Simulation summary

Q: What does HSE06 give for the (001) clinopyroxene ZnCaGe2O6 surface (C2/c) (7.9 Å film)?
A: The surface energy σ is 0.79 J m-2.

Task: estimate the PBEsol result for ordered Cs0.5Rb0.5AgS0.5Se0.5 (Pm) (remark: doubtful: it relaxed to a cell whose proportions differ from the given one's by over 8%).
Answer: orientationally averaged effective hole mass (harmonic average) 1.232 m₀

Task: estimate the optB86b-vdW result for the (110) surface of MgRuNiGa (F-43m) (10.5 Å film) (remark: doubtful: it includes the strain energy of another functional's geometry).
Answer: surface energy σ 1.83 J m-2

Task: estimate the r2SCAN result for F substituting for O (site 4 of 5) in Y4HfZrO10 (P-1) (1 in 20).
Answer: a-axis lattice constant 5.482 Å, b 6.528 Å, lattice constant c 7.580 Å, doped-site bond distance d_avg, averaged over the 3 nearest neighbours 2.318 Å and atomic volume change ΔΩ/Ω0 -0.831 %

Task: estimate the vdW-DF-cx result for MoIr4Rh2Ga (P4/mmm).
Answer: electronic DOS in a window of about ±0.4 eV centered on the Fermi energy 0.659 states/eV per atom

Q: What does r2SCAN give for a neutral Ti-on-Ir antisite (8-fold site) in MgTi2FeIr2Ga2 (P-4m2) (32-atom cell)?
A: The average displacement of first-nearest-neighbor atoms away from the defect site is 0.018 Å and the greatest distance moved by any host atom is 0.049 Å.

Task: estimate the HSE06 result for the (100) GaAg2SrSi surface (I4mm) (4.4 Å film) (remark: doubtful).
Answer: electronic DOS in a window of about ±0.2 eV centered on the Fermi energy 0.333 states/eV per atom

Q: What does MACE-MPA-0 (machine-learned potential) give for Zn_Al in Al2GaIn3N6 (C2) (1 in 8)?
A: The substitution energy is 3.26 eV.

Task: estimate the r2SCAN+SOC result for F substituting for N (4-fold site) in SrHf2N3 (C2/m) (1 in 15) (remark: doubtful: it includes the strain energy of another functional's geometry).
Answer: substitution energy -0.46 eV

Q: What does N12 give for HfFe5 (F-43m)?
A: The electronic DOS in a window of about ±0.4 eV centered on the Fermi energy is 0.962 states/eV per atom, the spin polarization around the Fermi energy is -27.60 % and the highest spin moment of any atom is 2.746 μB.

Task: estimate the MS-PBEl result for the (11-20) Zn2MgSrSi2 surface (P-3m1) (8.4 Å film) (remark: doubtful: it includes the strain energy of another functional's geometry).
Answer: surface energy σ 0.63 J m-2

Q: What does GAM give for the (100) Sn5In2 surface (Immm) (6.7 Å film) (remark: doubtful)?
A: The electronic DOS in a window of about ±0.2 eV centered on the Fermi energy is 0.507 states/eV per atom.

Task: estimate the HSE06 result for the (110) Rh7V3 surface (C2/m) (14.5 Å film).
Answer: work function φ 4.59 eV

Task: estimate the r2SCAN result for a two-dimensional structure of ordered InGaS1.5Te1.5 (remark: doubtful).
Answer: ionization potential 5.22 eV

Task: estimate the PBEsol+DMFT result for AlRhFeHf (F-43m).
Answer: calculated energy band gap 0.00 eV

Task: estimate the r2SCAN result for the (10-10) SnCa3 surface (P6_3/mmc) (12.3 Å film).
Answer: mean NN distance 3.444 Å, film thickness measured between the outermost atomic centers 10.56 Å and minimum nearest-neighbour distance 3.373 Å

Task: estimate the HSE06 result for a neutral N interstitial in Ag3In (C2/m) (32-atom cell).
Answer: electronic DOS in a window of about ±0.4 eV centered on the Fermi energy 0.239 states/eV per atom

Q: What does MS-PBEl give for Cu_Al (q = 0) (site 2 of 3) in Al4Cu2NiIr (Cmm2) (32-atom cell, from the pure elements) (remark: doubtful: it includes the strain energy of another functional's geometry)?
A: The E_form is 0.33 eV.

Q: What does optB88-vdW give for Te_i (q = 0) in Pb3SeTe2 (P-1) (24-atom cell, from the pure elements) (remark: doubtful: it includes the strain energy of another functional's geometry)?
A: The E_form is 2.68 eV.

Q: What does vdW-DF2 give for Ni_Sn in cubic SnNb3 (1 in 8)?
A: The substitution energy is 0.26 eV.

Task: estimate the r2SCAN result for ordered Zr0.25Ti0.75SiO4 (C2) (remark: doubtful).
Answer: me* 4.95 m₀

Task: estimate the r2SCAN-L result for SnInNi3Se2 (R-3m).
Answer: electronic DOS in a window of about ±0.4 eV centered on the Fermi energy 0.519 states/eV per atom

Task: estimate the optB88-vdW result for Pt substituting for Ta (site 1 of 2) in 6R-TaSe2 (R3m) (1 in 8).
Answer: electronic DOS in a window of about ±0.4 eV centered on the Fermi energy 0.531 states/eV per atom

Q: What does optB88-vdW give for a neutral H interstitial in Zr2TiSe6 (P-3m1) (36-atom cell)?
A: The calculated energy gap between occupied and unoccupied states is 0.000 eV.

Task: estimate the LDA result for Al16Ni7Ti6 (Fm-3m).
Answer: electronic DOS in a window of about ±0.4 eV centered on the Fermi energy 0.444 states/eV per atom

Task: estimate the HSE06 result for ZnCuLaMg (F-43m).
Answer: electronic DOS in a window of about ±0.4 eV centered on the Fermi energy 0.466 states/eV per atom

Task: estimate the r2SCAN result for Li_i (q = 0) in Al6GaBN8 (F-43m) (32-atom cell) (remark: doubtful).
Answer: total spin magnetic moment of the cell 0.108 μB and highest spin moment of any atom 0.048 μB

Task: estimate the LDA result for the (001) AlAu2Pd2 surface (I4/mmm) (9.0 Å film).
Answer: work function φ 4.98 eV

Q: What does PBEsol give for Bi4Sc2Ba3 (C2/m) (remark: doubtful: the gap is so narrow that the bands may be inverted)?
A: The me* is 0.74 m₀.

Q: What does HISS give for the (001) Ni5Co4 surface (I4/mmm) (3.5 Å film) (remark: doubtful: it includes the strain energy of another functional's geometry)?
A: The surface energy σ is 1.22 J m-2.

Q: What does r2SCAN give for the (001) Sn2MgNa6 surface (C2/m) (9.2 Å film)?
A: The surface energy σ is 0.26 J m-2.

Task: estimate the r2SCAN+SOC result for V_Y (q = 0) in In3RuY (Pm-3m) (30-atom cell, from the pure elements) (remark: doubtful: it includes the strain energy of another functional's geometry).
Answer: E_form 2.01 eV